Crystal  Space group  Case  Theory  Remark  Result
tetragonal HfSiO₄  No. 141  (B_Si–Ti_Hf) defect complex, charge -1, C2v symmetry, local vibrational mode: the highest of 4, in a phonon gap  PBEsol at r2SCAN's lattice  its lab check passed, but had no case like this  harmonic vibrational wavenumber 829 1/cm
wurtzite AlN  P63mc  As on Al's site, net spin 1 μB at charge +1 and 0 μB at charge 0  HISS  one charge is never the lowest (negative U)  mass-weighted displacement ΔQ between charge states +1 and 0 4.48 amu^½ Å; largest single-atom relaxation between charge states +1 and 0 0.85 Å
H-terminated Ge(100)-(2×1) (one H per dimer atom)  -  etch step (*Ge)2(*GeH)Ge• + CF4(g) → (*Ge)2(*GeH)GeF + CF3(g) (the dangling bond taking F from CF4), 1.28 nm² cell  HSE06-D3(BJ)//r2SCAN+rVV10 with a ωB97M-V cluster correction  not checked against measurements  energy change on adsorption of the intact reactant (negative if bound) -0.16 eV; overall reaction energy (isolated reactants to isolated products) 0.82 eV; ΔE (separated reactants → adsorbed products) 0.67 eV; desorption energy E_des of the volatile product 0.15 eV
WCl₆(a) → WCl₅(a) + Cl(a) on Si-terminated t-WSi₂(112) predosed to a coverage of 7.2 H atoms/nm²  -  1.24 nm² cell  rev-vdW-DF2  this method missed its lab check on clean surfaces' barriers; the layer rearranges into a higher form than its reference, and a lower one may exist; a ligand has nearly left the adsorbed molecule; no saddle, and the path may rise further  forward barrier on the proposed reaction coordinate, measured from the adsorbed reactant 0.21 eV